DFT results

PBEsol on HSE06 geometries run on low quartz (SiO2), silicon-site scandium, charge +1, spin 1, about C1 symmetry, nucleus: Si with 4 O at 1.59 to 1.67 Å, 3.96 Å from the atom with the most spin (remark: a lower, rearranged state exists) finished: Voronoi spin population of the atom = -0.006 electrons
PBEsol on HSE06 geometries run on a-SiO2/a-InGaZnO4 stack (model 2), O vacancy (charge +2; 4.4 Å into the amorphous SiO2 from the interface; nearest its centre are O at 1.7 Å, Si at 2.1 Å and O at 2.7 Å) in a stack (remark: atoms' shifts narrowly missed their lab check; one small model of the interface; not converged with the cell's size) finished: defect-induced O 1s core-level binding-energy shift without final-state effects, for an individual atom 3.0 Å from the defect centre = 1.94 eV, initial-state ΔBE(O 1s) due to the defect (single atom, lower ΔBE of 2 site types 3.1 Å from defect center) = 1.41 eV, defect-induced O 1s core-level binding energy shift (initial-state approximation, single atom at 3.1 Å from the defect centre, higher-valued of 2 groups there) = 2.14 eV, initial-state ΔBE(O 1s) due to the defect (single atom, lower ΔBE of 2 site types 3.2 Å from defect center) = 0.48 eV, defect-induced O 1s core-level binding energy shift (initial-state approximation, single atom at 3.2 Å from the defect centre, higher-valued of 2 groups there) = 0.71 eV, defect-induced O 1s core-level binding-energy shift without final-state effects, for an individual atom 3.5 Å from the defect centre = 1.56 eV
ωB97M-V//PBE0-D3(BJ) run on gas-phase reaction GeH4 + H2O → GeH3(OH) + H2 (remark: not checked against measurements; the barrier from the reactants' complex may be much higher) finished: single-step enthalpy barrier at 298 K from separated reactants = 195.8 kJ/mol, single-step Gibbs energy of the transition state relative to separated reactants at 298 K and 1 bar = 231 kJ/mol, single-step Gibbs energy of the transition state relative to separated reactants at 500 K and 1 bar = 255 kJ/mol, single-step Gibbs energy of the transition state relative to separated reactants at 700 K and 1 bar = 278 kJ/mol
PBE0-D3(BJ)//ωB97X-D3(BJ) run on gas-phase ion-pair formation e⁻ + IrCp(C2H4)2 → IrCp(C2H4)⁻ + C2H4⁺ + e⁻ (remark: not checked against measurements) finished: 0 K thermochemical limit for the reaction = 11.57 eV
a mean-field microkinetic model on r2SCAN+rVV10//rev-vdW-DF2 (worse than guessing on published processes) run on Ru thermal ALD on Ru(0001) with RuOF4 as the precursor and SiH4 as the co-reactant, doses: 10 Pa for 2 s then 100 Pa for 10 s, with 5 s purges (remark: this model missed its lab check; some by-products' volatility is assumed; self-limited growth, with solid SiO2 favoured; may be a numerical spike; the outcome rests on a by-product's vapour pressure, which is very unsure) finished: net areal density of Ru atoms added per cycle at 200 °C = 0.22 atoms/nm²
harmonic transition-state theory on optB88-vdW//rev-vdW-DF2 run on the reaction O2* → 2 O* on Ir(211) (remark: the same calculation in rev-vdW-DF2 missed its lab check on barriers; it probably has a faster way to split) finished: log10 of the forward rate constant in s⁻¹ at 200 °C = 13.0, log10 of the forward rate constant in s⁻¹ at 300 °C = 13.1, log10 of the forward rate constant in s⁻¹ at 400 °C = 13.1, 300 °C reverse rate constant per site at unit coverages, log10(k/s⁻¹) = -10.5, base-10 logarithm of the reactive sticking coefficient at 300 °C = 0.0
r2SCAN-D4//ωB97X-D3(BJ) run on SiH2Cl + SiH3Cl abstraction channel of the gas-phase SiH2Cl2 + SiH3 reaction finished: enthalpy change of the reaction at 298 K = 7.4 kJ/mol
r2SCAN run on amorphous In-Ga-O with In:Ga = 3:1, In atom (bonded to 6 O; 3.55 Å from the defect) at an O vacancy (charge +2; the missing O was bonded to 1 In and 2 Ga; nearest metals Ga at 2.1 Å, In at 2.3 Å, Ga at 2.8 Å, In at 3.4 Å and Ga at 3.4 Å) (remark: not checked against measurements; a learned potential made the glass; includes a lasting rearrangement of the glass; without the cell's charged background, about 0.2 eV higher per unit of positive charge; with the core hole its sign may differ) finished: In 1s binding energy shift in the initial-state approximation, relative to the In mean in the pristine film = 0.58 eV, In 1s BE shift (initial state only, same atom, defective minus pristine) = 0.02 eV
PBEsol ΔSCF on r2SCAN+rVV10 geometries run on clean TiN(100) surface, O atom (in C5H2F5O2; bonded to H and C, and to Ti of the surface; donating an H bond to O) of reacted hexafluoroacetylacetone (enol) (split into C5H2F5O2 (on Ti) and F (on Ti)), coverage = 0.86/nm2 (remark: not checked against measurements; other products may be lower) finished: core-level O 1s binding-energy shift (relative to O bonded to H and C in gaseous Hhfac, after adding the adsorbate-free surface's work function) = -3.52 eV
harmonic transition-state theory on rev-vdW-DF2 run on CH3I* → CH3* + I* on Al/Ir-terminated IrAl(110) (remark: this method missed its lab check on barriers) finished: log10 of the forward rate constant in s⁻¹ at 200 °C = 4.4, log10 of the forward rate constant in s⁻¹ at 300 °C = 5.9, log10 of the forward rate constant in s⁻¹ at 400 °C = 7.0, 300 °C reverse rate constant per site at unit coverages, log10(k/s⁻¹) = -4.3, base-10 logarithm of the reactive sticking coefficient at 300 °C = -1.8
r2SCAN run on polar o-Hf0.5Zr0.5O2 with 6.25% of the cations replaced by Ce, (001) film, +1% biaxial strain, Hf15Zr15Ce2O64 SQS cell, homogeneous polarization switching via Pbcm with O crossing the cation planes (remark: the same calculation in r2SCAN+rVV10 missed its lab check; real films switch at far lower fields) finished: forward intrinsic coercive field (maximum-slope estimate from the switching path) = 15.9 MV/cm, Ec (intrinsic, max. path slope, backward) = 15.9 MV/cm
r2SCAN+rVV10 on r2SCAN geometries run on single interstitial Au atom in a-As2Se3, total charge +1, sample mean over the set of cells (remark: the same calculation in r2SCAN missed its lab check; a learned potential made the glass; the guest binds to a flaw of the glass in some cells) finished: energy barrier to migrate 10 Å from the most stable site = 0.87 eV
r2SCAN run on one added water molecule (whole or as two hydroxyls) in amorphous In-Ga oxide (In:Ga = 2:1), at a site beside a void where it rests at charge 0 as two hydroxyls, with O bonded to Ga at 2.00 Å, In at 2.18 Å, In at 2.24 Å, and O bonded to In at 2.27 Å, In at 2.27 Å, In at 2.39 Å, Fermi level at the conduction band minimum, against water vapour (remark: a learned potential made the glass; not checked against measurements, and a related check on crystals missed; without dispersion; one site in one model) finished: energy required to form the defect in charge state 0 = -0.99 eV
r2SCAN+rVV10 run on coherent rutile TiO2/SiO2 multilayer with periodic (101) stacking, stress-free P21 phase, 1/3 cation-plane repeat, a, b, c directions of ideal rutile (remark: not checked against measurements; functionals disagree on how polar it is; the cell is polar, so this may be a frozen ferroelectric's response; undoped rutile TiO2 comes out much too soft) finished: point-charge polarization with formal ionic charges = 2.5 μC/cm2
PBE0-D3(BJ)/SMD//B3LYP-D4 run on aqueous SiF3-OSi(OH)F2 + OH⁻ reaction (Si–O cleavage, SiO2 cluster model), with 3 extra explicit water molecules and 1 M etchant, via an associative route (remark: this method missed its lab check) finished: largest free energy barrier at 25 °C measured from the reactants or any preceding minimum = 63.1 kJ/mol, log10 of the Eyring rate constant per bond (s⁻¹) at 25 °C and 1 M etchant = 1.7
ωB97X-D3(BJ) run on Si(CH3)4 + AlH3 → SiH(CH3)3 + AlH2(CH3) ligand-exchange transition state in the gas phase, on the singlet surface finished: d(Al–C) of the forming bond = 2.04 Å, forming-bond Al-C Mayer BO = 0.72
RPBE run on O vacancy near the interface of amorphous Al2O3 on bixbyite In2O3(001), 0.0 Å into the bixbyite In2O3 from interface 1, total charge 0, reaction: the O vacancy + H2 → 2 H on its cations (remark: one path at one site in one model; not checked against measurements) finished: activation barrier in the forward direction = 0.91 eV, activation energy of the reverse reaction = 0.76 eV, reaction energy, ΔE = 0.15 eV
r2SCAN run on C-type Y2O3, pair made of a vacancy on the oxygen sublattice and oxygen-site fluorine, charge +1, atom: F with 4 Y at 2.35 to 2.41 Å and 4 O at 2.83 to 2.89 Å, part of the defect finished: net Bader charge on F in the ground state = -0.89 e
a collision-limit estimate on r2SCAN-D4//PBE0-D3(BJ) run on the gas-phase reaction [In(vinyl)3]2 → 2 In(vinyl)3 (remark: not checked against measurements) finished: log10 k∞ (s⁻¹), upper bound, 200 °C = 10.0, log10 k∞ (s⁻¹), upper bound, 300 °C = 11.5, log10 k∞ (s⁻¹), upper bound, 400 °C = 12.6
rev-vdW-DF2 run on CH3CCHCCH3* → CH3CCHCCH2* + H* on Al/Ni-terminated NiAl(110) (remark: not checked against measurements) finished: ΔE of reaction with adsorbates at infinite separation = -0.12 eV
r2SCAN run on Ag in Fm-3m, free-standing 1.31 nm diameter [111] nanowire, 55 atoms per repeat finished: fraction of bulk bonds broken in the ideal cut (bond cutoff 3.48 Å) = 22 %, proportion of under-coordinated atoms in the unrelaxed, as-cut geometry = 65 %
HSE06 (relaxed in HSE06) run on F-doped amorphous Ga-Zn-O (one F_O, Ga:Zn = 1:2), parent site O, CN = 4: Ga 1.89 Å, Zn 1.96 Å, Zn 2.01 Å, Zn 2.02 Å, Fermi level: CBM, references: ½F2, ½O2 (remark: a learned potential made the glass; not checked against measurements; one site in one model; the ion has left its site, so it's more like an interstitial near a neutral vacancy) finished: energy required to form the defect in charge state -1 = 0.27 eV
r2SCAN+rVV10//rev-vdW-DF2 run on the reaction Al(N(CH3)3)* → Al* + N(CH3)3* on Al/Rh-terminated RhAl(110) (remark: this method puts whole depositions too far uphill) finished: ΔE of reaction with adsorbates at infinite separation = 0.62 eV
optB88-vdW//r2SCAN+rVV10 run on bare W(110), reaction HfCp(NMe2)3 → Hf(C5H5)(NMe2)2* + NMe2* (HfCp(NMe2)3 = (cyclopentadienyl)tris(dimethylamido)hafnium) at a full inhibitor layer of octylphosphonic acid (bound by OctPO3H2 → PC8H18O3* + ½ H2; 5.4 per nm²), less one molecule per cell,, 1.48 nm² cell (remark: not checked against measurements; a surface atom is drawn up, over an unknown barrier; from a constrained structure, not a true saddle; the inhibitors move aside, over an unknown barrier; the reference layer relaxed to a lower form) finished: ETS relative to the separated reactants = 8.31 eV, surface reaction barrier starting from the adsorbed state = 9.22 eV, ΔETS = ETS(with inhibitor) − ETS(without inhibitor), best site on each surface = 10.55 eV
r2SCAN on HSE06 geometries run on GaAs, arsenic-site oxygen, charge 0, spin 1/2, about C3v symmetry, nucleus: As with 4 Ga at 2.45 to 2.51 Å, 4.57 Å from the atom with the most spin, mean of 6 alike (remark: this charge is never the stable one; the isotropic part lacks core polarization; in a test radical the isotropic part was over 25% off the all-electron value) finished: Fermi contact hyperfine constant of ⁷⁵As = 3.46 MHz, ⁷⁵As dipolar hyperfine coupling A_dip (A∥ = A_iso + 2A_dip) = 2.10 MHz
LAK ΔSCF on r2SCAN geometries run on amorphous InGaZnO4 with a low mass density of 5.24 g cm⁻³, In atom (with a share of the trapped electrons; neighbours O at 2.12, 2.16 and 2.28 Å; nearest metal Zn at 2.60 Å; 1.79 Å from the defect) at an O vacancy (charge 0; the missing O was bonded to 1 In and 2 Zn; nearest metals Zn at 1.6 Å, In at 1.8 Å, Zn at 2.1 Å, Zn at 3.8 Å and In at 4.0 Å) (remark: not checked against measurements; a learned potential made the glass) finished: In 3d binding energy relative to the average for indium in the defect-free film = -0.04 eV
r2SCAN-D4//ωB97X-D3(BJ) run on gas-phase ion-pair formation e⁻ + n-Si4H10 → SiH3SiHSiH2SiH3⁺ + H⁻ + e⁻, parent molecule: tetrasilane (remark: not checked against measurements) finished: 0 K thermochemical limit for the reaction = 9.54 eV
harmonic transition-state theory on r2SCAN+rVV10//rev-vdW-DF2 run on the reaction Mo((CH3)3CNH)(NH)* → Mo((CH3)3CNH)N* + H* on Mo/N-terminated β-Mo2N(001) (remark: the same calculation in rev-vdW-DF2 missed its lab check on barriers) finished: log10 of the forward rate constant in s⁻¹ at 200 °C = 1.0, log10 of the forward rate constant in s⁻¹ at 300 °C = 3.1, log10 of the forward rate constant in s⁻¹ at 400 °C = 4.6, 300 °C reverse rate constant per site at unit coverages, log10(k/s⁻¹) = 3.6
B2GP-PLYP-D3(BJ)//ωB97X-D3(BJ) run on gaseous Ta(NH2), name: amidotantalum (remark: the singlet is spin-contaminated, so the true gap is probably about twice this; spin-contaminated) finished: singlet–triplet electronic energy gap (ES − ET) = 0.33 eV
B2GP-PLYP-D3(BJ)//ωB97X-D3(BJ) run on gaseous ClCO, name: chloroformyl radical (remark: not checked against measurements) finished: vertical ionization energy = 10.05 eV, vertical electron affinity EA_v = 1.36 eV, adiabatic electron affinity for forming the anion as weakly bound fragments = 3.34 eV, vertical photodetachment energy of the anion (loosely associated fragments) = 3.64 eV
rev-vdW-DF2 run on Mo(C2H5)Cl3 adsorbed on Mo(110) (remark: a bond is so stretched that an adsorbate may be little more than its pieces) finished: Bader charge on the adsorbate (net) = -1.43 e, work function change upon adsorption at one adsorbate per 1.12 nm² = -0.43 eV, upper end of the adsorbate's harmonic vibrational spectrum = 2981 cm⁻¹
HSE06 on r2SCAN geometries run on In-Ga-Zn oxide (amorphous, 2:1:1 metal atomic ratio), O atom (bonded to 3 In and 1 Ga; 2.54 Å from the defect) at interstitial H (charge -1; as H on metal; nearest metals Ga at 1.6 Å, In at 2.1 Å, Ga at 2.9 Å, Ga at 3.3 Å and Ga at 3.7 Å) (remark: such values missed their lab check; a learned potential made the glass; usually not the lowest form at this charge; includes a lasting rearrangement of the glass) finished: C_Q (e²qQ/h) of ¹⁷O = 4.18 MHz